Calculated properties

crystal	case	method	remark	result
interstitial In near the interface of amorphous SiO2 on amorphous InGaZnO4 (model 2)	on the a-SiO2 side, 0.6 Å from interface 1, bonds to O: 6 at charge +3, 6 at charge +1	HSE06	one site in one model; one charge is only metastable; includes a wider rearrangement of the stack; not converged with the cell's size; this method missed its lab check; includes rebonding	vertical transition level relative to the a-InGaZnO4 valence band maximum, q = +2 → +3 0.40 eV; Franck-Condon shift in the final state of the +2 → +3 charge transition 2.63 eV; ΔQ (+3/+2) 15.6 amu^½ Å
interstitial copper near the interface between amorphous Al2O3 and the underlying amorphous InGaZnO4	on the a-InGaZnO4 side, 1.2 Å from interface 1, bonds to O: 4 at charge +3, 3 at charge +1	HSE06	one site in one model; the glass itself may hold the carrier; includes rebonding	vertical transition level relative to the a-InGaZnO4 valence band maximum, q = +1 → +2 0.44 eV; Franck-Condon shift in the final state of the +1 → +2 charge transition 1.59 eV; ΔQ (+2/+1) 6.9 amu^½ Å